DFT results

Task: estimate the r2SCAN result for Zn₃STe₂ (P3m1) (+1% [11̄00] uniaxial strain).
Answer: m_h* (harmonic average over directions) 0.320 mₑ

Q: What does mTASK give for YGaBr₆ (Fm3̄m) (remark: doubtful)?
A: The m_h* (harmonic average over directions) is 1.423 mₑ.

Task: estimate the HSE06 result for KCaPO4 (P21/c) (remark: doubtful).
Answer: m_h* (harmonic average over directions) 6.115 mₑ

Q: What does r2SCAN give for ZrSnSe₂S₂ (P4̄) (P = 4.5 GPa) (remark: doubtful)?
A: The m_h* (harmonic average over directions) is 0.960 mₑ.

Task: estimate the PBEsol result for Cs₄AuI₂Cl (P1̄) (remark: doubtful).
Answer: m_h* (harmonic average over directions) 2.544 mₑ

Task: estimate the r2SCAN result for calcite-type iron borate (+2% [0001] uniaxial strain, lateral dimensions fixed).
Answer: m_h* (harmonic average over directions) 1.040 mₑ, maximum local spin moment 4.115 Bohr magnetons, strain energy 2.351 meV per atom and tension-positive uniaxial stress 4.781 GPa
In experiments on unstrained FeBO3 (R-3c), the ordered moment is 4.7 μB (for Fe, 77 K).

Q: What does vdW-DF give for MgSnSeTe (P6₃mc)?
A: The m_h* (harmonic average over directions) is 0.461 mₑ.

Task: estimate the LDA+U result for Ba₃Ti₂O₇ (Imm2) (-3% biaxial strain in (010), no Poisson relaxation) (remark: doubtful).
Answer: m_h* (harmonic average over directions) 1.193 mₑ